Simulation summary

We ran SevenNet-l3i5 (machine-learned potential) on orthorhombic Ta6MoW4Ru (Imm2) and found that its volume is 17 Å³ per atom.
We ran r2SCAN meta-GGA on monoclinic Ga2Al3AsSb4 (Cm) and found that its volume is 28 Å³ per atom.